[SCAN] W4STe7 in P3m1 (remark: doubtful: it includes the strain energy of another functional's geometry): formation enthalpy = -0.08 eV atom⁻¹
[PBE] CaVCo3B in P6/mmm: formation enthalpy = -0.16 eV atom⁻¹